Calculated properties

crystal	symmetry	case	theory	remark	result
zinc-blende boron arsenide	-	Bi on the B site, spin magnetic moments of 1 and 0 μB in charge states +1 and 0, respectively	DFT-HSE06	such values missed their lab check	E_rel (q = +1, from the q = 0 geometry) 0.24 eV; Huang-Rhys parameter for charge state +1, from the relaxed geometry of charge state 0 26; effective phonon frequency ħΩ for charge state +1 in the +1/0 configuration coordinate diagram 9 meV; E_rel (q = 0, from the q = +1 geometry) 0.10 eV; Huang-Rhys parameter for charge state 0, from the relaxed geometry of charge state +1 11; effective phonon frequency ħΩ for charge state 0 in the +1/0 configuration coordinate diagram 9 meV
wurtzite zinc oxide	P6_3mc	pair made of a H interstitial and Sn on the Zn site, lowest formation energy configuration for each q	DFT-HSE06	not checked against measurements	formation enthalpy change ΔHf of the defect (q = +1, EF = E_VBM) at -1.5% hydrostatic volumetric strain 199 meV; formation enthalpy change ΔHf of the defect (q = +1, EF = E_VBM) at +1.5% hydrostatic volumetric strain -196 meV; ΔE_form (-2% biaxial strain, (001) plane, q = +1, EF at VBM) 346 meV; ΔE_form (+2% biaxial strain, (001) plane, q = +1, EF at VBM) -360 meV; strain-induced shift in formation energy for the lowest-energy defect orientation, uniaxial stress along [100], -1% strain, q = +1, EF = E_VBM 36 meV; strain-induced shift in formation energy for the lowest-energy defect orientation, uniaxial stress along [100], +1% strain, q = +1, EF = E_VBM -50 meV
gaseous CFCl2Br	-	name: bromodichlorofluoromethane	binary-encounter-Bethe (BEB) theory on G0W0 levels//ωB97X-D3(BJ)	not checked against measurements	σ_ion (total, electron impact, 12 eV) 0.161 Å²; σ_ion (total, electron impact, 15 eV) 1.64 Å²; σ_ion (total, electron impact, 20 eV) 4.53 Å²; σ_ion (total, electron impact, 30 eV) 8.70 Å²; σ_ion (total, electron impact, 50 eV) 12.3 Å²; σ_ion (total, electron impact, 70 eV) 13.1 Å²
α-cristobalite SiO2(101) with 4.9 single silanols per nm²	-	reaction O-AlMe(OiPr)* + NH3 → O-AlMe(NH2)* + iPrOH (co-reactant's ligand exchange; following O-H* + AlMe2(OiPr) → O-AlMe(OiPr)* + CH4; the grafted Al is bonded to one O and one OH of the surface), 1.63 nm² cell	r2SCAN+rVV10	-	lower bound on the imaginary frequency of the transition state 437 1/cm
sapphire (alumina)	-	pair made of Zr on the Al site and C on the O site, lowest formation energy configuration for each q	DD-r2SCAN	not checked against measurements	(−/0) CTL above the VBM 5.82 eV; pressure coefficient of ε(0/-1) − EV 12 meV/GPa; pressure coefficient of EC − ε(0/-1) 38 meV/GPa
surface reaction CH3CHCH2(ads) → CH2CHCH2(ads) + H(ads) on Al/Rh-terminated RhAl(110) initially covered with Al(CH3) at 5.9 per nm²	-	supercell area of 1.01 nm²	rev-vdW-DF2	the layer rearranges into a higher form than its reference, and a lower one may exist	length of the breaking C-H bond in the transition state 1.62 Å; imaginary frequency of the transition state (magnitude, rigid slab) 771 1/cm; net QTAIM charge on the adsorbate in the transition state -0.28 e; ZPE correction to the forward barrier -0.17 eV
hexagonal La2O3	P-3m1	Hf on La's site next to interstitial H, charge -1, spin 1/2, about Cs symmetry, nucleus: Hf with 5 O at 2.05 to 2.12 Å and 1 H at 2.10 Å, part of the defect, 4.13 Å from the atom with the most spin	DFT-HSE06	hardly checked against measurements for such a metal; a lower, rearranged state exists; the cell is far too small for this state; the isotropic part lacks core polarization	¹⁷⁷Hf principal hyperfine coupling constant (smallest in magnitude) 11.3 MHz; ¹⁷⁷Hf A-tensor eigenvalue of intermediate magnitude 11.5 MHz; ¹⁷⁷Hf HFC principal value Aii (greatest in magnitude) 12.4 MHz
Ge(100)-(2×1), with one OH and one H on each dimer, and every OH on the same side of the row	-	etch step (*Ge)2(*GeH)Ge(OH) + HF(g) → (*Ge)(*GeH)GeF(OH) + *GeH (HF breaking the Ge-Ge back bond), at the Ge that starts bonded to O at 1.80, Ge at 2.44, Ge at 2.45 and Ge at 2.52 Å, whose 2.44 Å bond breaks, 1.28 nm² cell	r2SCAN+rVV10	-	outward dipole moment of the cell at the TS relative to the unreacted surface -0.07 e Å; Hirshfeld partial charge on the reacting fluorine in the transition state -0.14 e; Hirshfeld partial charge on the reacting hydrogen in the transition state 0.06 e; change in outward dipole moment per cell from the initial surface to the adsorbed products -0.23 e Å
an O vacancy in amorphous Ga-Sn-Zn oxide (Ga:Sn:Zn = 1:2:4)	-	mean over sites	DD-PBE0	a learned potential made the glass; not checked against measurements; some of its traps are shallow in r2SCAN, and may ionise in a larger cell	(0/2+) CTL below the CBM 0.37 eV; position of the +2/0 charge-state transition below the conduction band bottom, once each charge state has taken any downhill hop 0.36 eV; E_CBM − E(+2/0) with both charge states at the same site 0.59 eV
vacancy on the Ga site near the interface of Si3N4 on both polar surfaces of Al0.25Ga0.75N	-	0.7 Å into the Al0.25Ga0.75N from interface 1, the metal face, (0001), of Al0.25Ga0.75N against Si3N4, at a site bonded to 4 N, Fermi level at the VBM of Al0.25Ga0.75N, against α-Ga	DFT-HSE06	one site in one model; includes a wider rearrangement of the stack; not converged with the cell's size; a hybrid's energy for a metal is a doubtful reference; not checked against measurements	formation energy, charge state +4 3.03 eV; formation energy, charge state +3 3.11 eV
amorphous InGaO_x (In/Ga = 1/5)	-	Ga atom (bonded to 4 O; 3.39 Å from the defect) at an O vacancy (charge 0; the missing O was bonded to 3 Ga; nearest metals Ga at 1.4 Å, Ga at 1.8 Å, Ga at 2.2 Å, Ga at 3.4 Å and Ga at 3.4 Å)	DFT-r2SCAN	such values missed their lab check; a learned potential made the glass	C_Q(⁷¹Ga) 17.4 MHz; EFG tensor asymmetry 0.88
ZB indium phosphide	-	Ru on the In site, spin magnetic moments of 0 and 1 μB in charge states +1 and 0, respectively	HISS + one-dimensional multiphonon theory with HSE06 coupling	from an extrapolated curve; other routes probably dominate; such values missed their lab check badly, and real capture can be far faster	electron trapping cross-section at 300 K, direct multiphonon mechanism, trap charge +1 before capture 1.5e-21 cm²
amorphous multicomponent oxide with In, Ga and Zn cations in a mole ratio of 3:1:2	-	O atom (bonded to 2 In, 1 Ga and 1 Zn; 2.82 Å from the defect) at interstitial H (charge -1; as a hydroxyl; nearest metals Ga at 2.3 Å, Zn at 2.5 Å, In at 2.6 Å, In at 2.8 Å and Zn at 2.8 Å)	DFT-r2SCAN	not checked against measurements; a learned potential made the glass; it may ionize in a larger cell; metals trap two of the electrons, and in HSE06 such forms are almost never as stable as charge +1; without the cell's charged background, about 0.2 eV higher per unit of positive charge; with the core hole its sign may differ	initial-state contribution to the O 1s binding energy shift from the average over O atoms in the defect-free film -0.04 eV; initial-state ΔBE(O 1s) vs. the same atom without the defect 0.14 eV
GeO2/Ge(001) interface	-	interstitial H (charge +1; 0.1 Å into the amorphous GeO2 from the interface; nearest its centre are H at 0.0 Å, O at 1.0 Å and O at 1.8 Å) in a stack	PBEsol on HSE06 geometries	atoms' shifts narrowly missed their lab check; one small model of the interface	defect-induced initial-state Ge 2p binding-energy shift for one atom 3.0 Å from the defect center (higher-valued of 2 site types at that distance) 0.55 eV; initial-state O 1s BE with the defect minus that without it, for one atom 3.0 Å from the defect center 0.57 eV; initial-state O 1s BE with the defect minus that without it, for one atom 3.5 Å from the defect center 0.35 eV; initial-state O 1s BE with the defect minus that without it, for one atom 3.6 Å from the defect center 0.66 eV; defect-induced initial-state Ge 2p binding-energy shift averaged over 2 atoms 3.7 Å from the defect center 0.32 eV; defect-induced chemical shift of the germanium 2p binding energy (initial state, one atom, 3rd highest value among 3 environments at 3.8 Å from the defect centre) 0.17 eV
product complex of the gas-phase protolysis Rh(EtCp)(chd) + CH3OH → Rh(CH3O)(chd) + EtCpH	-	singlet; EtCpH: 1-ethylcyclopentadiene, chd: 1,3-cyclohexadiene	PBE0-D3(BJ)//ωB97X-D3(BJ)	not checked against measurements	enthalpy minus the summed enthalpies of the isolated reactants, all at 298 K 91.2 kJ mol⁻¹
silicon substituting for aluminum near the interface of amorphous Al2O3 on amorphous SiO2	-	4.9 Å from interface 2 in a-Al2O3, coordinated by 5 O	TASK	one site in one model; one charge is only metastable; the glass itself may hold the carrier; involves a charge at which the stack's own anions bond to each other; the same calculation in HSE06 missed its lab check	ε(+3/+2) − E_VBM, a-Al2O3 -0.73 eV